Calculated properties

Compound & Symmetry & Case & Method & Result \\
\hline
monoclinic K2Cd2OSe2 & No. 12 & -3% biaxial strain in the (010) plane & r²SCAN+rVV10 & strain energy 8.062 meV per atom; ⟨σ∥⟩ (tension positive) -1.804 GPa \\
InVO4-III & - & - & WC & calculated minimum vertical band gap 3.010 eV \\